Computed values

1. MgPd2Ga in P4/mmm: SevenNet-l3i5 (machine-learned potential) (remark: without LO-TO splitting) top zone-centre optical mode 257 1/cm
2. Ta-Zr-Cr-Ru compound TaZrCrRu in No. 99: WC formation energy per atom -0.25 eV atom⁻¹
3. In3AlAs3Sb in Pmm2, at 2 GPa: r2SCAN meta-GGA minimum optical phonon frequency ω_min at the Γ point (imaginary modes negative) 38.85 1/cm
4. Tl2H2I3Br in No. 42, +0.5% biaxial strain in the (001) plane: SCAN+rVV10 volume 31.5 Å^3/atom
5. Mg-Zn-Ga-Al compound MgZnGaAl2 in No. 107: HSE06 hybrid DFT computed bandgap energy 0.00 eV
6. Ti-Cu-Al compound TiCu2Al in No. 216: SevenNet-0 (machine-learned potential) (remark: without LO-TO splitting) top zone-centre optical mode 289 1/cm
7. Al6P5As in No. 21, +2.4% uniaxial strain along [010], other dimensions held: HSE06 hybrid DFT computed E_g^dir 2.195 eV
8. Al3NP2 in No. 156, -2% biaxial strain in the (0001) plane: r2SCAN meta-GGA minimum optical phonon frequency ω_min at the Γ point (imaginary modes negative) 96.79 1/cm